Computed values

compound  symmetry  case  method  remark  conduction-band effective mass [mₑ]
ordered AlTe$_{0.25}$Se$_{0.5}$S$_{0.25}$  -  ultrathin sheet, uniaxial strain of +1% in the sheet plane, transverse to the shortest primitive vector  PBEsol+D3  doubtful  0.48
ordered Sr$_{0.5}$Ca$_{0.5}$TiO$_{3}$  Fm$\bar{3}$m, no. 225  -  PBE  -  0.57
MgAg$_{2}$SiS$_{4}$  I$\bar{4}$, no. 82  -  BLYP  -  0.22
beta-magnesium diphosphate  -  +1.6% (001) biaxial strain  PBE+D3(BJ)  -  0.45